Formula; Symmetry; System; experiment; Theory; Remark; Result
In2ClBr; Amm2; -; -; HSE06@PBE; -; calculated bandgap 1.49 eV
TiGeSi; C2/c; (001) surface, 8.7 Å film; -; RPBE; doubtful: it includes the strain energy of another functional's geometry; E_surf 1.47 J/m2
Sn4S5Se3; P3m1; Ta_Sn (site 2 of 4), x_Ta = 8.33%; -; PBE+D3(BJ); doubtful; "net spin magnetization integrated over the cell 0.195 Bohr magnetons; maximum local spin moment 0.050 Bohr magnetons"
orthorhombic RuTe2 (010) surface; -; slab thickness = 6.4 Å; bulk RuTe2 (phase not stated): band gap 0.25 eV (thermal gap); PBE; doubtful: the gap is so narrow that the bands may be crossed or inverted; calculated bandgap 0.13 eV
Al3GaSb4; R3m; Hg_Ga, 1 of 4 replaced; -; PBE; doubtful; "net spin magnetization integrated over the cell 0.469 Bohr magnetons; maximum local spin moment 0.045 Bohr magnetons"
AlBN2; P-4m2; V_Al×, supercell size: 32 atoms, reference: pure elements; -; MACE-MPA-0 (machine-learned potential); -; formation energy E_f 4.73 eV
WTaO4; Cmmm; Br_O (next to 2 Ta and 1 W), x_Br = 6.25%; -; r2SCAN; -; "a-axis length 7.245 Å; unit cell dimension b 6.878 Å; cell parameter along the c axis 2.891 Å; ⟨d⟩ from the doped site to its 3 NNs 2.491 Å; relative change in mean atomic volume 5.615 %"
Nb2PdSe5S; -; 2D form; -; PBE; -; "average distance from each atom to its closest neighbor 2.517 Å; z_max − z_min of the atomic positions 3.930 Å; a-axis length 3.371 Å; unit cell dimension b 18.83 Å; mean bond length at the S site for 3-fold coordination 2.538 Å; mean bond length at the Se site for 3-fold coordination 2.599 Å"
Ga7PAs5Sb; Cm; -; -; r2SCAN; -; calculated ε(lowest unoccupied) − ε(highest occupied) 0.078 eV
Na2SeO4; Fddd; V_O×, 28-atom host supercell; -; r2SCAN; -; "calculated largest energy gap near the Fermi level 3.679 eV; calculated ε(lowest unoccupied) − ε(highest occupied) 3.679 eV"
TaHfSi (010) surface; Pnma; slab thickness = 3.6 Å; -; optB88-vdW; -; WF 3.95 eV
Al3NiRu; I4mm; -; -; PBE; doubtful: it includes the strain energy of another functional's geometry; enthalpy of formation -0.61 eV per atom
WHfC (11-20) surface; P3m1; slab thickness = 4.6 Å; -; PBEsol; -; E_surf 3.14 J/m2
ZnHgS2 (11-20) surface; R3m; slab thickness = 4.0 Å; -; PBEsol; -; E_surf 0.26 J/m2
AlB2-type ZrB2; -; -; formation enthalpy -322.59 kJ/mol (298 K); SevenNet-l3i5 (machine-learned potential); -; enthalpy of formation -1.00 eV per atom
monoclinic NaOH (010) surface; -; slab thickness = 6.7 Å; -; PBE+D3(BJ); -; VBM depth below vacuum 4.14 eV
herzenbergite (SnS); -; -; band gap 1.08 eV (orthorhombic, single crystal, 300 K, indirect, optical absorption); vdW-DF-cx; -; calculated bandgap 0.72 eV
α-SnO; P4/nmm; N substituting for O, under +1.2% of biaxial strain in the (001) plane, 6.25% N; -; PBE+D3(BJ); -; N(E) within ~0.4 eV of EF 0.102 states/eV per atom
Bi2Te3; -; V_Te× (3-fold site) in a sheet, 35-atom host supercell; -; HSE06; -; conduction band minimum below the vacuum level 4.32 eV
SrPbTiSnO6; R3m; -; -; SCAN; doubtful: it includes the strain energy of another functional's geometry; energy of mixing ΔE_mix (reference states: Pb2TiSnO6 and Sr2TiSnO6, both in space group R3m) 4.311 meV atom⁻¹
IrSrBaO4; I4mm; -; -; PBEsol; -; average volume per atom 14.3 Å3/atom
Ga2SeS; Cm; sheet, 4 layers; -; PBE0@PBE; -; calculated bandgap 2.75 eV
CdI2-type GeI2; P-3m1; -; -; rev-vdW-DF2; doubtful; harmonic average of the effective mass of holes over crystal directions 0.800 m0
NbTe4; P4/mcc; -; -; PBEsol; -; enthalpy of formation -0.35 eV per atom
Fe2BaPAs (100) surface; I4mm; slab thickness = 3.8 Å; -; PBEsol; doubtful; N(E) within ~0.2 eV of EF 1.449 states/eV per atom
rutile-type CrO2; -; Al_Cr, 1 of 8 replaced; -; r2SCAN; -; "N(E) within ~0.4 eV of EF 0.281 states/eV per atom; spin polarisation in the vicinity of the Fermi level 99.89 %; net spin magnetization integrated over the cell 13 Bohr magnetons; maximum local spin moment 2.218 Bohr magnetons"
InGa2SbAs2; P3m1; (11-20) surface, 10.7 Å film; -; HSE06; -; calculated min. direct gap 1.306 eV
NbVC2 (10-10) surface; R-3m; slab thickness = 5.3 Å; -; PBE; -; N(E) within ~0.2 eV of EF 0.503 states/eV per atom
WSSe; P-3m1; 2D form, 2L; -; LDA; -; conduction band minimum below the vacuum level 3.68 eV
PtSnS2Se2; P3m1; Bi_Pt (site 2 of 2), x_Bi = 16.7%; -; r2SCAN+D3(BJ); -; "a-axis length 3.701 Å; cell parameter along the c axis 23.32 Å; ⟨d⟩ from the doped site to its 6 NNs 2.762 Å; relative change in mean atomic volume 2.141 %"
AlGaN2 (100) surface; Pmn21; slab thickness = 6.3 Å; -; PBE; -; "average distance from each atom to its closest neighbor 1.849 Å; film thickness t from the outermost nuclear positions 4.854 Å; min. internuclear distance 1.795 Å"
PtWTe4; P21/m; -; -; r2SCAN; -; N(E) within ~0.4 eV of EF 0.352 states/eV per atom